Calculated properties

With DFT (r2SCAN), we obtain for Ga incorporated on the Hg sublattice in HgAg2GeS3Se in Cm (1 out of 4) (remark: doubtful) a substitution energy of -0.39 eV.
With PET-MAD-S 1.6 (machine-learned potential), we obtain for Cd incorporated on the Al sublattice in AlGaPAs in Pmm2 (1 out of 8) a substitution energy of 1.45 eV.
Calculations on a neutral Pt vacancy (site 2 of 3) in AgPt2Se4 in P2/m (28-atom supercell) with hybrid DFT (HSE06) yield a calculated widest gap near the Fermi level of 0.363 eV and a calculated gap between filled and empty levels of 0.000 eV.
Calculations on a (11-20) slab of Ga2Zn2Pt2Mg in R-3m (film 10.8 angstroms in thickness) with DFT (PBEsol) yield a surface energy of 1.21 J/m².
With DFT (PBEsol), we obtain for TiNb3Hf3C7 in Cm a density of states within about 0.4 eV of the Fermi level of 0.263 states/eV per atom.
With hybrid DFT (HSE06), we obtain for a (100) slab of CuAsSe in Pnma (film 17.4 angstroms in thickness) (remark: doubtful) an electron affinity of 4.47 eV.
With hybrid DFT (HSE06), we obtain for Al3Ni2Ru3Ti2 in C2/m (remark: doubtful: it includes the strain energy of another functional's geometry) a formation energy of -0.85 eV per atom.
With HSE03, we obtain for neutral Sc on the Co site in GaCoSc2 in P4/mmm (32-atom supercell) a density of states within about 0.4 eV of the Fermi level of 0.443 states/eV per atom, a spin polarisation near the Fermi level of 12.47 %, a net spin moment of the cell of 6.54 μB and a largest spin moment on one atom of 1.785 μB.
With PET-OMAD-S (machine-learned potential), we obtain for HgZnO2 in I-42d a volume of 14.2 Å³ per atom.
With DFT (PBEsol), we obtain for a (11-20) slab of calcium metagermanate in R-3 (film 10.3 angstroms in thickness) a calculated band gap of 3.18 eV.
Calculations on Cd2Mg2STe3 in Cm with PET-OMAD-S+D3(BJ) (machine-learned potential) yield a formation energy of -0.63 eV per atom.
With hybrid DFT (HSE06), we obtain for Sn2Ni4Sr4Si3Ge3 in Cm a density of states within about 0.4 eV of the Fermi level of 0.337 states/eV per atom.